At the DD-PBE0 on HSE06 geometries level, a Si_Hf-Hᵢ pair in monoclinic HfO₂ in P2₁/c (charge 0, spin 1/2, about C1 symmetry, nucleus: O with 1 H at 1.00 Å and 3 Hf at 2.16 to 2.23 Å, 2.89 Å from the atom with the most spin) (remark: this charge is never the stable one) shows a ¹⁷O isotropic hyperfine coupling constant of -69.5 MHz, an anisotropic ¹⁷O hyperfine coupling constant b (A∥ = a + 2b) of -15.4 MHz, a nuclear quadrupole coupling constant of ¹⁷O of -5.49 MHz and an atomic spin population (Voronoi partitioning) of 0.086 electrons.
At the PBEsol on HSE06 geometries level, a C_Si-v_Si pair in low quartz (SiO₂) (charge -3, spin 1/2, about C1 symmetry, nucleus: O with 1 Si at 1.60 Å, with the most spin) (remark: HSE06, which gave the structure, may spread the hole too far) shows a ¹⁷O isotropic hyperfine coupling constant of -62.5 MHz, an anisotropic ¹⁷O hyperfine coupling constant b (A∥ = a + 2b) of -80.2 MHz, a nuclear quadrupole coupling constant of ¹⁷O of -8.25 MHz and an atomic spin population (Voronoi partitioning) of 0.537 electrons.
According to hybrid DFT (HSE06), the point defect Nᵢ in ordered Hf₀.₅Zr₀.₅O₂ in Pc (polar orthorhombic phase, Hf and Zr in alternate (001) planes, charge 0, spin 1/2, about C1 symmetry, nucleus: O with 2 Hf at 2.06 to 2.16 Å and 1 Zr at 2.11 Å, 2.59 Å from the atom with the most spin) has a ¹⁷O isotropic hyperfine coupling constant of -15.2 MHz, an anisotropic ¹⁷O hyperfine coupling constant b (A∥ = a + 2b) of -4.87 MHz, a nuclear quadrupole coupling constant of ¹⁷O of 1.83 MHz, a quadrupole asymmetry parameter of 0.04, an atomic spin population (Voronoi partitioning) of 0.028 electrons and a l = 0 projected spin population in the atom's PAW sphere of 0.002 electrons.
According to PBEsol on HSE06 geometries, Sn on Zn's site next to a vacancy of Zn in wurtzite ZnO in P63mc (charge +2, spin 1, about Cs symmetry, nucleus: O with 4 Zn at 1.95 to 1.99 Å, 3.0 Å from the atom with the most spin, mean of 2 alike) has a ¹⁷O isotropic hyperfine coupling constant of -1.28 MHz, an anisotropic ¹⁷O hyperfine coupling constant b (A∥ = a + 2b) of -4.09 MHz, a nuclear quadrupole coupling constant of ¹⁷O of -0.54 MHz and an atomic spin population (Voronoi partitioning) of 0.054 electrons.
According to PBEsol on HSE06 geometries, a N_O-Zn_Ga pair in InGaZnO₄ in P2/m (Ga and Zn ordered in rows, charge +1, spin 1/2, on the O site with 2 Ga and 2 Zn at a mean 1.99 Å, about Cs symmetry, nucleus: O with 1 N at 1.35 Å and 1 In at 2.14 Å, 1.35 Å from the atom with the most spin) (remark: this charge is never the stable one) has a ¹⁷O isotropic hyperfine coupling constant of -15.0 MHz, an anisotropic ¹⁷O hyperfine coupling constant b (A∥ = a + 2b) of -53.4 MHz, a nuclear quadrupole coupling constant of ¹⁷O of -10.6 MHz and an atomic spin population (Voronoi partitioning) of 0.322 electrons.
According to DD-PBE0 on HSE06 geometries, C on O's site in MgO in Fm-3m (charge -1, spin 1/2, about D3d symmetry, nucleus: O with 6 Mg at 2.07 to 2.17 Å, 3.02 Å from the atom with the most spin, mean of 6 alike) has a ¹⁷O isotropic hyperfine coupling constant of -13.7 MHz, an anisotropic ¹⁷O hyperfine coupling constant b (A∥ = a + 2b) of -3.66 MHz, a nuclear quadrupole coupling constant of ¹⁷O of 0.30 MHz and an atomic spin population (Voronoi partitioning) of 0.021 electrons.
According to PBEsol on HSE06 geometries, the point defect W_Ti in rutile TiO₂ in P4₂/mnm (charge +1, spin 1/2, about D2h symmetry, nucleus: O with 1 W at 1.92 Å and 2 Ti at 2.05 Å, 1.92 Å from the atom with the most spin, mean of 2 alike) has a ¹⁷O isotropic hyperfine coupling constant of 0.98 MHz, an anisotropic ¹⁷O hyperfine coupling constant b (A∥ = a + 2b) of 0.74 MHz, a nuclear quadrupole coupling constant of ¹⁷O of 0.89 MHz and an atomic spin population (Voronoi partitioning) of -0.003 electrons.
According to PBEsol on HSE06 geometries, a Mg_Si-O_N pair in β-Si₃N₄ (charge +1, spin 1, on the N site with 3 Si at a mean 1.74 Å, about C1 symmetry, nucleus: O with 2 Si at 1.68 to 1.71 Å and 1 Mg at 1.94 Å, part of the defect, 3.24 Å from the atom with the most spin) has a ¹⁷O isotropic hyperfine coupling constant of 0.39 MHz, an anisotropic ¹⁷O hyperfine coupling constant b (A∥ = a + 2b) of -0.13 MHz, a nuclear quadrupole coupling constant of ¹⁷O of -5.06 MHz and an atomic spin population (Voronoi partitioning) of 0.002 electrons.